## W3Se4, 2D sheet
PW91 results
density of states within about 0.2 eV of the Fermi level: 0.431 states/eV per atom